First-principles data

Calculations on Fe₂NiKBr₈ (P1) with HSE06 yield a calculated smallest direct band-gap energy Eg,dir of 1.48 eV.
With HSE06, we obtain for IrY₃Na₃O₈ (R3̄m) a calculated smallest direct band-gap energy Eg,dir of 1.73 eV.
With r2SCAN, we obtain for Zn₂GeSe₄ (I4̄) a calculated smallest direct band-gap energy Eg,dir of 1.49 eV.
Calculations on NbO₂Cl (niobium dioxychloride) (Pnma) with HSE06 yield a calculated smallest direct band-gap energy Eg,dir of 3.45 eV and a calculated band gap in the presence of spin-orbit coupling of 3.43 eV.